{"formula": "Al3 As1 P2", "sg": "P3m1, trigonal", "case": "ε_biax = +2.25% in the (101̄0) plane", "xc": "GW (G0W0 from LDA)", "theoretical minimum direct energy gap [eV]": 2.542}
{"formula": "SnPbO2", "sg": "Cmc21", "xc": "rev-vdW-DF2", "theoretical minimum direct energy gap [eV]": 1.709}